Relaxed structures from a DFT study of the reaction O-AlEt2* + O3 → O-AlEt(OOOEt)* (oxidant's insertion; following O-H* + AlEt3 → O-AlEt2* + C2H6; the grafted Al is bonded to one O and one OH of the surface) on α-cristobalite SiO2(101) with 4.9 single silanols per nm²

They can include metastable forms and reference structures, such as a clean host or a free molecule. Learned potentials proposed many of the starting structures, and made any amorphous part.

A slab (AlC4H25O67Si32), relaxed in r2SCAN+rVV10 with the first 40 atoms held:
129
Lattice="12.8567 0 0 -2.0524 12.6918 0 0 0 25" pbc="T T F"
H 7.08 2.814 6
H 3.353 5.987 6
H -0.375 9.16 6
H 8.755 12.333 6
H 1.73 0.184 6.474
H 10.859 3.357 6.474
H 7.132 6.53 6.474
H 3.405 9.703 6.474
O 5.86 1.102 7.332
O 2.133 4.275 7.332
O 11.262 7.448 7.332
O 7.535 10.621 7.332
Si 6.589 2.542 7.355
Si 2.862 5.715 7.355
Si -0.866 8.888 7.355
Si 8.264 12.061 7.355
Si 2.254 0.295 7.843
O 9.267 0.518 7.774
Si 11.383 3.467 7.843
O 5.539 3.691 7.774
Si 7.656 6.64 7.843
O 1.812 6.864 7.774
Si 3.929 9.813 7.843
O 10.941 10.037 7.774
O 0 2.816 7.898
O 9.129 5.989 7.898
O 5.402 9.162 7.898
O 1.675 12.335 7.898
Si 5.232 0.017 8.345
O 2.383 1.84 8.29
Si 1.505 3.19 8.345
O 11.512 5.013 8.29
Si 10.634 6.363 8.345
O 7.785 8.186 8.29
Si 6.907 9.536 8.345
O 4.058 11.358 8.29
O 7.806 2.577 8.414
O 4.078 5.75 8.414
O 0.351 8.923 8.414
O 9.481 12.096 8.414
Si 1.647 8.064 8.848
Si 10.778 11.24 8.843
Si 9.107 1.718 8.853
O 10.408 2.676 8.863
Si 5.378 4.894 8.853
O 6.681 5.848 8.864
O 2.952 9.017 8.866
O -0.772 12.19 8.866
O 5.242 0.636 9.837
O 1.55 3.832 9.823
O 10.657 7.004 9.825
O 6.938 10.164 9.832
O 8.941 1.133 10.35
O 1.423 7.469 10.333
O 10.548 10.667 10.333
O 5.191 4.333 10.357
O 0.163 2.102 11.216
Si 4.644 0.38 11.314
Si 0.909 3.537 11.267
O 9.275 5.317 11.271
Si 10.036 6.744 11.289
O 5.515 8.503 11.28
Si 6.325 9.906 11.298
O 1.849 11.637 11.331
O -0.14 4.708 11.633
O 3.613 1.568 11.687
O 9.017 7.933 11.668
O 5.316 11.108 11.676
Si 1.971 7.625 11.846
Si -1.731 10.831 11.831
Si 9.463 1.333 11.872
Si 5.715 4.519 11.879
O -0.269 10.161 11.929
O 3.446 6.991 11.975
O 10.94 0.71 12.082
O 7.184 3.885 12.062
Si 12.486 1.067 12.348
O 9.578 2.896 12.25
O 5.827 6.073 12.307
O 2.097 9.174 12.279
O -1.577 12.385 12.258
O 5.844 0.443 12.396
O 2.067 3.559 12.394
Si 8.721 4.26 12.373
O 11.233 6.759 12.378
Si 4.955 7.43 12.361
O 7.499 9.903 12.407
Si 1.244 10.548 12.371
O 8.438 0.553 12.845
Si 3.406 2.741 12.786
O 4.685 3.722 12.841
Si -0.336 5.859 12.753
O 0.962 6.824 12.832
Si 8.837 9.081 12.802
O 10.113 10.073 12.834
Si 5.102 12.264 12.786
O -0.171 1.753 13.818
O 8.839 4.893 13.862
O 5.104 8.032 13.863
O 1.317 11.112 13.856
H 4.919 8.965 14.016
H -0.68 8.8 14.11
H 0.726 1.727 14.177
H 9.726 5.054 14.204
O -0.677 5.18 14.195
O 4.845 11.535 14.217
O 3.067 2.13 14.255
H -0.39 4.269 14.325
O 8.736 8.463 14.293
H 8.004 7.866 14.474
H 3.775 1.774 14.806
H 4.18 11.962 14.77
C -0.75 8.71 15.193
H -1.299 12.164 15.292
H -0.98 7.651 15.397
H 1.451 8.742 15.44
H 11.247 9.281 15.545
Al 1.069 11.448 15.505
O 4.476 0.101 15.691
C 0.508 9.064 15.875
C -0.681 12.08 16.196
H 1.804 1.523 16.379
H -1.123 11.287 16.803
O 2.791 12.298 16.931
C 1.417 0.697 16.978
H 0.507 9.214 16.951
O 2.124 11.12 17.053
H 0.417 0.981 17.321
H 2.049 0.616 17.865

A slab (AlC4H25O67Si32), relaxed in r2SCAN+rVV10 with the first 40 atoms held:
129
Lattice="12.8567 0 0 -2.0524 12.6918 0 0 0 25" pbc="T T F"
H 7.08 2.814 6
H 3.353 5.987 6
H -0.375 9.16 6
H 8.755 12.333 6
H 1.73 0.184 6.474
H 10.859 3.357 6.474
H 7.132 6.53 6.474
H 3.405 9.703 6.474
O 5.86 1.102 7.332
O 2.133 4.275 7.332
O 11.262 7.448 7.332
O 7.535 10.621 7.332
Si 6.589 2.542 7.355
Si 2.862 5.715 7.355
Si -0.866 8.888 7.355
Si 8.264 12.061 7.355
Si 2.254 0.295 7.843
O 9.267 0.518 7.774
Si 11.383 3.467 7.843
O 5.539 3.691 7.774
Si 7.656 6.64 7.843
O 1.812 6.864 7.774
Si 3.929 9.813 7.843
O 10.941 10.037 7.774
O 0 2.816 7.898
O 9.129 5.989 7.898
O 5.402 9.162 7.898
O 1.675 12.335 7.898
Si 5.232 0.017 8.345
O 2.383 1.84 8.29
Si 1.505 3.19 8.345
O 11.512 5.013 8.29
Si 10.634 6.363 8.345
O 7.785 8.186 8.29
Si 6.907 9.536 8.345
O 4.058 11.358 8.29
O 7.806 2.577 8.414
O 4.078 5.75 8.414
O 0.351 8.923 8.414
O 9.481 12.096 8.414
Si 9.104 1.719 8.85
Si 5.381 4.895 8.848
O 10.408 2.673 8.864
O 6.682 5.85 8.863
Si 1.651 8.067 8.854
O 2.954 9.02 8.863
Si 10.774 11.237 8.851
O -0.774 12.187 8.866
O 5.242 0.618 9.847
O 1.535 3.802 9.837
O 10.675 7.008 9.822
O 6.947 10.181 9.819
O 8.893 1.151 10.345
O 10.517 10.666 10.338
O 5.209 4.331 10.351
O 1.467 7.502 10.358
O 9.259 5.298 11.211
O 5.472 8.521 11.214
Si 4.608 0.385 11.316
O 0.106 2.11 11.265
Si 0.886 3.527 11.285
Si 10.017 6.728 11.26
Si 6.275 9.928 11.255
O 1.751 11.673 11.32
O -0.144 4.729 11.619
O 8.972 7.907 11.609
O 5.267 11.137 11.597
O 3.621 1.619 11.659
Si 9.409 1.333 11.868
Si 5.709 4.559 11.873
Si 1.937 7.696 11.896
Si 11.045 10.813 11.86
O 10.874 0.688 12.042
O -0.345 10.162 11.97
O 7.175 3.937 12.122
O 3.419 7.099 12.134
O 9.548 2.894 12.27
O 5.819 6.125 12.254
O 2.021 9.246 12.335
O -1.675 12.362 12.304
O 5.781 0.395 12.435
Si 12.409 1.059 12.375
O 2.044 3.554 12.413
Si 8.729 4.279 12.361
O 11.176 6.74 12.39
Si 4.963 7.489 12.359
O 7.432 9.913 12.386
Si 1.151 10.616 12.401
Si -0.366 5.867 12.748
Si 8.741 9.036 12.748
O 8.367 0.571 12.836
Si 3.409 2.769 12.78
O 4.659 3.795 12.833
O 0.908 6.859 12.828
O 10.023 10.018 12.837
Si 5.065 12.237 12.772
O -0.276 1.752 13.835
O 8.954 4.985 13.817
O 5.18 8.191 13.821
O 1.194 11.252 13.855
H 9.858 4.939 14.16
O -0.705 5.159 14.177
H 6.087 8.161 14.158
O 8.38 8.311 14.164
H 5.035 10.537 14.199
O 4.879 11.489 14.201
O 3.205 2.124 14.256
H -0.339 4.279 14.323
H 8.708 7.413 14.286
H 0.315 1.302 14.459
H 3.966 2.123 14.843
H 0.969 8.525 14.768
O 1.536 0.169 15.437
H 3.048 9.871 15.432
H 5.2 0.589 15.452
Al 1.154 11.818 15.46
C 1.344 8.492 15.791
H 1.919 7.556 15.858
C 2.223 9.639 16.1
C 4.589 0.248 16.3
O -1.08 12.025 16.339
H 0.503 8.415 16.478
O -0.143 11.084 16.64
H 4.056 1.125 16.692
H 4.094 11.589 16.995
H 2.325 9.977 17.126
C 3.466 12.392 17.381
H 6.191 0.475 17.759
H 2.91 12.005 18.239

A slab (AlC4H25O67Si32), relaxed in r2SCAN+rVV10 with the first 40 atoms held:
129
Lattice="12.8567 0 0 -2.0524 12.6918 0 0 0 25" pbc="T T F"
H 7.08 2.814 6
H 3.353 5.987 6
H -0.375 9.16 6
H 8.755 12.333 6
H 1.73 0.184 6.474
H 10.859 3.357 6.474
H 7.132 6.53 6.474
H 3.405 9.703 6.474
O 5.86 1.102 7.332
O 2.133 4.275 7.332
O 11.262 7.448 7.332
O 7.535 10.621 7.332
Si 6.589 2.542 7.355
Si 2.862 5.715 7.355
Si -0.866 8.888 7.355
Si 8.264 12.061 7.355
Si 2.254 0.295 7.843
O 9.267 0.518 7.774
Si 11.383 3.467 7.843
O 5.539 3.691 7.774
Si 7.656 6.64 7.843
O 1.812 6.864 7.774
Si 3.929 9.813 7.843
O 10.941 10.037 7.774
O 0 2.816 7.898
O 9.129 5.989 7.898
O 5.402 9.162 7.898
O 1.675 12.335 7.898
Si 5.232 0.017 8.345
O 2.383 1.84 8.29
Si 1.505 3.19 8.345
O 11.512 5.013 8.29
Si 10.634 6.363 8.345
O 7.785 8.186 8.29
Si 6.907 9.536 8.345
O 4.058 11.358 8.29
O 7.806 2.577 8.414
O 4.078 5.75 8.414
O 0.351 8.923 8.414
O 9.481 12.096 8.414
Si 10.775 11.238 8.848
Si 9.104 1.719 8.851
O 10.408 2.673 8.863
Si 5.379 4.894 8.851
O 6.682 5.846 8.865
Si 1.649 8.069 8.864
O 2.958 9.015 8.862
O -0.775 12.19 8.865
O 5.286 0.632 9.835
O 1.529 3.795 9.842
O 10.674 7.002 9.824
O 6.931 10.163 9.828
O 8.894 1.156 10.346
O 10.528 10.668 10.336
O 5.187 4.325 10.354
O 1.447 7.555 10.386
O 9.241 5.294 11.204
O 5.483 8.48 11.239
O 1.784 11.605 11.201
Si 4.63 0.318 11.271
O 0.069 2.132 11.284
Si 0.87 3.534 11.287
Si 10.001 6.723 11.256
Si 6.264 9.902 11.27
O 3.593 1.525 11.597
O -0.123 4.755 11.634
O 8.956 7.902 11.597
O 5.247 11.106 11.607
Si 9.39 1.337 11.876
Si 5.675 4.523 11.885
Si 1.903 7.741 11.935
Si 11.039 10.83 11.861
O -0.344 10.202 12
O 10.853 0.694 12.068
O 7.154 3.931 12.117
O 3.378 7.119 12.142
O 9.528 2.899 12.281
O 5.737 6.076 12.308
O -1.694 12.381 12.302
O 5.755 0.337 12.428
Si 12.387 1.073 12.398
O 2.054 3.524 12.403
Si 8.706 4.283 12.359
O 11.152 6.737 12.394
Si 4.927 7.473 12.388
O 1.993 9.279 12.421
O 7.425 9.898 12.393
Si 1.159 10.675 12.391
Si 3.395 2.677 12.689
Si 8.739 9.028 12.744
O 8.336 0.576 12.827
O 4.645 3.681 12.818
Si -0.381 5.884 12.766
O 10.01 10.024 12.816
Si 5.062 12.211 12.786
O 0.871 6.899 12.863
O 8.917 5.007 13.807
O 5.115 8.175 13.846
O 1.231 11.487 13.757
O -0.266 1.762 13.852
O 3.17 1.856 14.12
H 9.812 4.955 14.17
O -0.723 5.151 14.183
H 8.668 7.364 14.233
H 6.02 8.245 14.179
O 8.432 8.297 14.167
O 4.981 11.5 14.231
H -0.433 4.237 14.286
H 4.664 10.592 14.268
H 0.239 1.248 14.519
H -0.659 9.735 14.563
H 2.729 2.354 14.822
Al 1.165 12.644 15.035
H 10.816 10.469 15.393
O 1.541 0.537 15.487
H 5.56 0.796 15.548
C -1.223 9.757 15.493
H 11.197 8.77 15.651
C 4.749 0.378 16.153
O 0.245 11.423 16.584
H 3.109 12.15 16.583
O -0.829 12.426 16.624
H 0.547 9.474 16.72
C -0.342 10.108 16.66
H 4.051 2.321 16.898
C 4.392 1.354 17.285
H -0.868 10.051 17.615
H 3.59 0.967 17.918
H 5.245 1.568 17.935

A slab (AlC4H25O67Si32), relaxed in r2SCAN+rVV10 with the first 40 atoms held:
129
Lattice="12.8567 0 0 -2.0524 12.6918 0 0 0 25" pbc="T T F"
H 7.08 2.814 6
H 3.353 5.987 6
H -0.375 9.16 6
H 8.755 12.333 6
H 1.73 0.184 6.474
H 10.859 3.357 6.474
H 7.132 6.53 6.474
H 3.405 9.703 6.474
O 5.86 1.102 7.332
O 2.133 4.275 7.332
O 11.262 7.448 7.332
O 7.535 10.621 7.332
Si 6.589 2.542 7.355
Si 2.862 5.715 7.355
Si -0.866 8.888 7.355
Si 8.264 12.061 7.355
Si 2.254 0.294 7.843
O 9.266 0.518 7.774
Si 11.383 3.467 7.843
O 5.539 3.691 7.774
Si 7.656 6.64 7.843
O 1.812 6.864 7.774
Si 3.929 9.813 7.843
O 10.942 10.037 7.774
O 0 2.816 7.898
O 9.129 5.989 7.898
O 5.402 9.162 7.898
O 1.675 12.335 7.898
Si 5.232 0.017 8.345
O 2.383 1.84 8.29
Si 1.505 3.19 8.345
O 11.512 5.013 8.29
Si 10.634 6.363 8.345
O 7.785 8.186 8.29
Si 6.907 9.536 8.345
O 4.058 11.358 8.29
O 7.806 2.577 8.414
O 4.078 5.75 8.414
O 0.351 8.923 8.414
O 9.48 12.096 8.414
Si 9.102 1.717 8.854
O 10.407 2.669 8.867
Si 5.38 4.895 8.853
O 6.681 5.85 8.863
Si 1.65 8.064 8.851
O 2.953 9.02 8.862
Si 10.782 11.238 8.858
O -0.777 12.198 8.862
O 5.221 0.667 9.826
O 1.509 3.816 9.829
O 10.647 7 9.827
O 6.967 10.196 9.81
O 1.466 7.466 10.339
O 8.869 1.144 10.351
O 5.206 4.351 10.364
O 10.616 10.665 10.361
O 5.473 8.513 11.16
Si 6.267 9.921 11.224
O 1.667 11.747 11.246
Si 4.53 0.451 11.269
O 0.027 2.203 11.294
Si 0.838 3.606 11.277
O 9.232 5.321 11.266
Si 9.988 6.756 11.275
O 5.222 11.119 11.527
O 3.58 1.693 11.65
O -0.166 4.835 11.583
O 8.953 7.955 11.605
Si 9.366 1.323 11.883
Si 5.673 4.579 11.9
Si 1.929 7.727 11.87
Si 11.069 10.879 11.907
O 10.835 0.707 12.074
O 3.409 7.13 12.138
O 7.136 3.961 12.167
O 2.049 9.3 12.175
O -0.324 10.283 12.211
O 9.467 2.878 12.297
O 5.796 6.148 12.281
Si 4.954 7.519 12.339
O -1.699 12.447 12.285
O 5.733 0.427 12.373
Si 12.366 1.126 12.396
O 2.003 3.656 12.393
Si 8.693 4.292 12.406
O 11.146 6.807 12.403
O 7.396 9.948 12.379
Si 1.236 10.683 12.413
Si -0.382 5.946 12.745
Si 8.726 9.091 12.74
Si 4.986 12.237 12.656
O 8.323 0.497 12.836
Si 3.333 2.829 12.791
O 4.61 3.825 12.846
O 0.885 6.948 12.828
O 9.991 10.09 12.829
O 5.203 8.31 13.757
O 1.621 11.314 13.821
O 12.526 1.788 13.865
O 8.941 4.965 13.867
O 4.587 11.362 14.04
H 6.092 8.209 14.129
H 4.928 10.446 14.058
O 3.004 2.211 14.239
H 9.852 4.931 14.193
O -0.725 5.218 14.16
O 8.351 8.39 14.163
H -0.271 4.392 14.364
H 8.763 7.546 14.372
H 0.3 1.356 14.467
H 3.651 1.682 14.717
H 2.774 8.183 14.786
Al 2.853 11.43 15.053
H 5.442 1.258 15.168
O -1.067 11.678 15.317
H 1.236 8.828 15.352
O 1.43 0.179 15.49
C 2.262 8.597 15.656
O -0.385 10.738 15.8
C 5.152 0.502 15.913
C 2.988 9.829 16.196
H 4.218 0.838 16.38
H 2.197 7.796 16.4
H 4.038 9.595 16.411
H 7.206 0.113 16.558
C 6.25 0.428 16.984
H 2.554 10.127 17.159
H 6.417 1.392 17.471
H 3.941 12.401 17.766

A slab (AlC4H25O64Si32), relaxed in r2SCAN+rVV10 with the first 40 atoms held:
126
Lattice="12.8567 0 0 -2.0524 12.6918 0 0 0 25" pbc="T T F"
H 7.08 2.814 6
H 3.353 5.987 6
H -0.375 9.16 6
H 8.755 12.333 6
H 1.73 0.184 6.474
H 10.859 3.357 6.474
H 7.132 6.53 6.474
H 3.405 9.703 6.474
O 5.86 1.102 7.332
O 2.133 4.275 7.332
O 11.262 7.448 7.332
O 7.535 10.621 7.332
Si 6.589 2.542 7.355
Si 2.862 5.715 7.355
Si -0.866 8.888 7.355
Si 8.264 12.061 7.355
Si 2.254 0.294 7.843
O 9.266 0.518 7.774
Si 11.383 3.467 7.843
O 5.539 3.691 7.774
Si 7.656 6.64 7.843
O 1.812 6.864 7.774
Si 3.929 9.813 7.843
O 10.942 10.037 7.774
O 0 2.816 7.898
O 9.129 5.989 7.898
O 5.402 9.162 7.898
O 1.675 12.335 7.898
Si 5.232 0.017 8.345
O 2.383 1.84 8.29
Si 1.505 3.19 8.345
O 11.512 5.013 8.29
Si 10.634 6.363 8.345
O 7.785 8.186 8.29
Si 6.907 9.536 8.345
O 4.058 11.358 8.29
O 7.806 2.577 8.414
O 4.078 5.75 8.414
O 0.351 8.923 8.414
O 9.48 12.096 8.414
Si 9.105 1.718 8.857
O 10.406 2.674 8.866
Si 5.378 4.894 8.856
O 6.681 5.848 8.863
Si 1.65 8.065 8.852
O 2.953 9.02 8.862
Si 10.782 11.236 8.856
O -0.778 12.198 8.861
O 5.221 0.668 9.824
O 1.505 3.838 9.82
O 10.64 7.001 9.826
O 6.957 10.193 9.812
O 1.464 7.474 10.342
O 8.911 1.145 10.361
O 5.193 4.351 10.368
O 10.614 10.651 10.353
O 5.456 8.528 11.178
Si 6.253 9.935 11.228
Si 4.522 0.454 11.263
O 0.014 2.216 11.256
Si 0.812 3.627 11.256
O 9.182 5.356 11.267
Si 9.962 6.779 11.268
O 1.66 11.753 11.25
O 5.218 11.145 11.523
O 3.565 1.701 11.621
O -0.191 4.851 11.574
O 8.943 7.993 11.587
Si 9.368 1.355 11.904
Si 5.643 4.58 11.909
Si 1.916 7.742 11.876
Si 11.067 10.887 11.896
O 10.838 0.766 12.179
O 7.106 3.966 12.186
O 3.392 7.142 12.154
O 2.038 9.313 12.184
O -0.332 10.289 12.211
O -1.695 12.465 12.222
O 9.449 2.918 12.287
O 5.766 6.149 12.287
O 5.722 0.448 12.368
Si 12.393 1.148 12.389
O 1.972 3.662 12.38
Si 8.661 4.321 12.409
O 11.117 6.821 12.4
Si 4.937 7.529 12.354
O 7.381 9.971 12.384
Si 1.225 10.698 12.429
Si -0.408 5.965 12.736
Si 8.717 9.118 12.736
Si 4.979 12.262 12.654
O 8.311 0.529 12.836
Si 3.3 2.825 12.763
O 0.861 6.961 12.823
O 9.978 10.121 12.824
O 4.575 3.817 12.853
O 5.195 8.308 13.773
O 1.605 11.333 13.832
O -0.209 1.8 13.857
O 8.914 4.995 13.869
O 4.586 11.395 14.04
H 6.086 8.209 14.142
H 4.933 10.484 14.077
H 0.702 1.76 14.182
O 2.905 2.161 14.188
H 9.825 4.96 14.193
O -0.756 5.241 14.153
O 8.351 8.402 14.152
H -0.279 4.438 14.384
H 8.769 7.559 14.356
H 3.556 1.639 14.675
H 2.746 8.253 14.795
H 5.385 1.337 15.08
Al 2.851 11.477 15.058
H 1.234 8.828 15.477
C 2.284 8.632 15.709
C 5.132 0.582 15.84
C 2.999 9.895 16.212
H 4.214 0.932 16.335
H 7.214 0.279 16.439
H 2.309 7.816 16.437
H 4.051 9.661 16.423
C 6.262 0.574 16.887
H 2.588 10.174 17.192
H 6.413 1.552 17.35
H 4.001 12.553 17.689

A slab (AlC4H25O67Si32), relaxed in r2SCAN+rVV10 with the first 40 atoms held:
129
Lattice="12.8567 0 0 -2.0524 12.6918 0 0 0 25" pbc="T T F"
H 7.08 2.814 6
H 3.353 5.987 6
H -0.375 9.16 6
H 8.755 12.333 6
H 1.73 0.184 6.474
H 10.859 3.357 6.474
H 7.132 6.53 6.474
H 3.405 9.703 6.474
O 5.86 1.102 7.332
O 2.133 4.275 7.332
O 11.262 7.448 7.332
O 7.535 10.621 7.332
Si 6.589 2.542 7.355
Si 2.862 5.715 7.355
Si -0.866 8.888 7.355
Si 8.264 12.061 7.355
Si 2.254 0.295 7.843
O 9.267 0.518 7.774
Si 11.383 3.467 7.843
O 5.539 3.691 7.774
Si 7.656 6.64 7.843
O 1.812 6.864 7.774
Si 3.929 9.813 7.843
O 10.941 10.037 7.774
O 0 2.816 7.898
O 9.129 5.989 7.898
O 5.402 9.162 7.898
O 1.675 12.335 7.898
Si 5.232 0.017 8.345
O 2.383 1.84 8.29
Si 1.505 3.19 8.345
O 11.512 5.013 8.29
Si 10.634 6.363 8.345
O 7.785 8.186 8.29
Si 6.907 9.536 8.345
O 4.058 11.358 8.29
O 7.806 2.577 8.414
O 4.078 5.75 8.414
O 0.351 8.923 8.414
O 9.481 12.096 8.414
Si 9.106 1.718 8.856
O 10.406 2.675 8.866
Si 5.379 4.895 8.854
O 6.682 5.849 8.862
Si 1.65 8.062 8.85
O 2.952 9.02 8.863
Si 10.782 11.237 8.855
O -0.777 12.196 8.862
O 5.215 0.673 9.821
O 1.514 3.833 9.822
O 10.645 7.004 9.824
O 6.949 10.193 9.815
O 1.463 7.451 10.332
O 8.917 1.146 10.363
O 5.198 4.354 10.366
O 10.601 10.654 10.351
O 5.46 8.523 11.186
Si 6.259 9.929 11.237
Si 4.524 0.46 11.265
O 0.046 2.195 11.258
Si 0.836 3.611 11.265
O 9.206 5.341 11.257
Si 9.976 6.769 11.267
O 1.674 11.749 11.253
O 3.568 1.698 11.641
O -0.182 4.828 11.58
O 8.948 7.972 11.597
O 5.225 11.132 11.556
Si 9.385 1.347 11.904
Si 5.651 4.582 11.905
Si 1.923 7.715 11.863
Si 11.07 10.873 11.89
O 3.4 7.117 12.142
O 10.857 0.764 12.175
O 7.118 3.969 12.177
O 2.05 9.288 12.154
O -0.325 10.263 12.169
O -1.684 12.445 12.24
O 9.456 2.908 12.298
O 5.783 6.148 12.292
O 5.737 0.455 12.355
Si 12.414 1.137 12.394
O 1.988 3.657 12.393
Si 8.673 4.316 12.399
O 11.133 6.809 12.397
Si 4.939 7.519 12.356
O 7.395 9.958 12.386
Si 1.228 10.666 12.398
Si -0.396 5.945 12.737
Si 8.727 9.101 12.741
Si 4.985 12.273 12.663
O 8.33 0.521 12.839
Si 3.314 2.818 12.8
O 0.874 6.942 12.824
O 9.993 10.098 12.825
O 4.589 3.822 12.851
O 5.176 8.294 13.782
O 1.594 11.254 13.824
O -0.192 1.796 13.86
O 8.925 4.992 13.862
H 4.936 10.532 14.136
O 4.553 11.425 14.059
H 0.716 1.757 14.195
O 2.965 2.174 14.229
H 9.841 4.974 14.175
O -0.752 5.224 14.154
H 6.064 8.197 14.157
O 8.359 8.392 14.16
H 6.27 2.37 14.279
H -0.302 4.401 14.369
H 8.778 7.549 14.364
H 3.635 1.608 14.701
H 7.899 2.614 14.931
Al 2.833 11.505 15.006
C 6.846 2.49 15.201
H 2.861 8.37 15.151
O 4.729 0.559 15.293
H 6.459 4.568 15.456
H 1.318 8.934 15.77
O 6.874 1.235 15.897
C 6.34 3.646 16.027
C 2.375 8.818 16.021
H 5.284 3.524 16.264
O 5.574 0.947 16.408
C 3.017 10.165 16.399
H 4.069 10.014 16.668
H 2.439 8.088 16.832
H 6.904 3.738 16.957
H 2.553 10.549 17.315

A slab (AlC4H25O67Si32), relaxed in r2SCAN+rVV10 with the first 40 atoms held:
129
Lattice="12.8567 0 0 -2.0524 12.6918 0 0 0 25" pbc="T T F"
H 7.08 2.814 6
H 3.353 5.987 6
H -0.375 9.16 6
H 8.755 12.333 6
H 1.73 0.184 6.474
H 10.859 3.357 6.474
H 7.132 6.53 6.474
H 3.405 9.703 6.474
O 5.86 1.102 7.332
O 2.133 4.275 7.332
O 11.262 7.448 7.332
O 7.535 10.621 7.332
Si 6.589 2.542 7.355
Si 2.862 5.715 7.355
Si -0.866 8.888 7.355
Si 8.264 12.061 7.355
Si 2.254 0.295 7.843
O 9.267 0.518 7.774
Si 11.383 3.467 7.843
O 5.539 3.691 7.774
Si 7.656 6.64 7.843
O 1.812 6.864 7.774
Si 3.929 9.813 7.843
O 10.941 10.037 7.774
O 0 2.816 7.898
O 9.129 5.989 7.898
O 5.402 9.162 7.898
O 1.675 12.335 7.898
Si 5.232 0.017 8.345
O 2.383 1.84 8.29
Si 1.505 3.19 8.345
O 11.512 5.013 8.29
Si 10.634 6.363 8.345
O 7.785 8.186 8.29
Si 6.907 9.536 8.345
O 4.058 11.358 8.29
O 7.806 2.577 8.414
O 4.078 5.75 8.414
O 0.351 8.923 8.414
O 9.481 12.096 8.414
Si 1.65 8.062 8.849
Si 9.106 1.718 8.854
O 10.406 2.676 8.865
Si 5.379 4.895 8.854
O 6.681 5.85 8.862
O 2.951 9.02 8.863
Si 10.783 11.237 8.855
O -0.777 12.197 8.861
O 5.21 0.671 9.822
O 1.514 3.842 9.817
O 10.64 7.008 9.824
O 6.944 10.187 9.818
O 1.459 7.448 10.329
O 8.926 1.141 10.359
O 5.202 4.345 10.364
O 10.613 10.653 10.352
O 5.445 8.545 11.212
Si 6.253 9.944 11.244
Si 4.522 0.474 11.269
O 0.044 2.212 11.255
Si 0.833 3.628 11.259
O 9.182 5.37 11.264
Si 9.968 6.789 11.269
O 1.677 11.761 11.282
O 3.564 1.713 11.634
O -0.185 4.845 11.57
O 8.954 8.004 11.599
O 5.232 11.163 11.553
Si 9.398 1.364 11.895
Si 5.652 4.581 11.903
Si 1.924 7.713 11.858
Si 11.08 10.887 11.891
O 3.396 7.107 12.135
O 2.053 9.287 12.144
O 10.866 0.776 12.18
O 7.117 3.965 12.185
O -0.32 10.273 12.188
O -1.67 12.462 12.221
O 9.472 2.93 12.263
O 5.787 6.151 12.272
O 5.739 0.483 12.354
Si 12.424 1.149 12.392
O 1.986 3.678 12.386
Si 8.672 4.325 12.398
O 11.126 6.819 12.397
Si 4.933 7.515 12.365
O 7.389 9.976 12.394
Si 1.238 10.663 12.414
Si -0.402 5.956 12.732
Si 8.728 9.129 12.746
Si 4.994 12.308 12.655
O 8.338 0.555 12.837
Si 3.307 2.832 12.795
O 0.869 6.952 12.823
O 9.992 10.129 12.827
O 4.586 3.831 12.852
O 5.156 8.253 13.809
O -0.173 1.802 13.857
O 8.93 4.975 13.869
O 1.616 11.221 13.852
O -0.759 5.231 14.147
O 4.57 11.485 14.063
H 0.741 1.775 14.181
O 2.945 2.183 14.219
H 9.85 4.965 14.172
H 6.04 8.155 14.191
O 8.366 8.428 14.17
H 5.02 10.636 14.216
H 6.248 2.378 14.329
H -0.29 4.422 14.376
H 8.841 7.631 14.422
H 3.61 1.611 14.693
H 7.887 2.578 14.97
Al 2.859 11.523 15.016
C 6.832 2.498 15.246
O 4.693 0.574 15.294
H 6.513 4.594 15.46
O 6.814 1.26 15.971
C 6.369 3.687 16.05
H 3.003 9.249 16.086
H 5.312 3.604 16.299
H 5.391 10.039 16.347
O 5.486 1.003 16.431
C 3.207 10.263 16.451
H 6.944 3.781 16.972
C 4.614 10.318 17.067
H 2.463 10.433 17.238
H 4.861 11.32 17.424
H 4.72 9.632 17.911
